Calculated properties

According to LDA, the (0001) surface of Au2Bi3 (P63/mmc) (6.7 Å film) (remark: doubtful) has a mean density of states in a window of roughly ±0.2 eV centred on E_F of 0.815 states/eV per atom.

According to r2SCAN+rVV10, As substituting for O (2-fold site) in CuSiO3 (Pmma) (1 in 24) (remark: not the ground state) has a net spin magnetisation per cell of 9 μB and a largest on-site spin moment of 0.795 μB.